Computed values

* In6AsSb5 (space group P1): hybrid DFT (HSE06) computed HOMO-LUMO gap 0.057 eV
* BaSiSe3 (space group C2/m, monoclinic), As-for-Se substitution (3-fold site), 8.33% As substitution: r2SCAN0 computed HOMO-LUMO gap 2.325 eV, total spin moment per cell 1 μ_B, largest atomic spin magnetic moment 0.348 μ_B
* ordered Mg0.25Cd0.75S0.75Se0.25 (space group P3m1, trigonal), neutral Cd monovacancy (site 3 of 3), supercell of 32 atoms: DFT-PBEsol computed HOMO-LUMO gap 0.000 eV
* InGa6Sb7 (space group Cm, monoclinic), neutral Ga monovacancy (site 4 of 6), supercell of 42 atoms: hybrid DFT (HSE06) (remark: doubtful: a hybrid seldom loses a moment, so this one has probably kept a false state from its start) computed HOMO-LUMO gap 0.000 eV, total spin moment per cell 0.004 μ_B, largest atomic spin magnetic moment 0.003 μ_B
* BaAgO2 (space group P4/mmm, tetragonal): DFT-PBEsol computed HOMO-LUMO gap 0.000 eV
* BaTa6O16 (space group Amm2, orthorhombic), Ru-for-Ta substitution (site 4 of 4), 16.7% Ru substitution: r2SCAN+D3(BJ) (remark: doubtful: the moment doesn't fit the electron count, so bands are partly filled on this k-mesh) computed HOMO-LUMO gap 0.000 eV
* Hg2Zn5S6Te (space group R3m, rhombohedral), Bi-for-S substitution (site 2 of 6), 1 in every 18 substituted: DFT-PBEsol computed HOMO-LUMO gap 0.000 eV
* HfMoSb4 (space group Cm, monoclinic), Bi-for-Sb substitution (next to 3 Hf and 2 Mo), 1 in every 32 substituted: BEEF-vdW computed HOMO-LUMO gap 0.000 eV